According to DFT-r2SCAN, CeAsN (P4/nmm) has a formation energy per atom of -1.3 eV/atom. At the rev-vdW-DF2 level, KAsS2 (Cc) shows a formation energy per atom of -0.7 eV/atom. According to DFT-r2SCAN, Mg6PtCd2 (P-62m) has a formation energy per atom of -0.3 eV/atom. According to r2SCAN+rVV10, GeO2 (Pna21) has a formation energy per atom of -1.8 eV/atom. Experimentally, GeO2 (phase not stated) has a formation enthalpy of -580 kJ/mol (298 K).